First-principles data

PET-OMAD-S (machine-learned potential) gives rhombohedral ZnCuSe2 in R3m a single-crystal elastic constant C44 of 13.99 GPa, a ν (Hill average) of 0.392, an aggregate compressional wave velocity V_P of 3.977 km/s, a v_t (polycrystal) of 1.675 km/s and a θ_D from the mean sound velocity of 204.5 K.
PBE gives ilmenite-type zinc tin trioxide an average volume per atom of 12 Å³ per atom.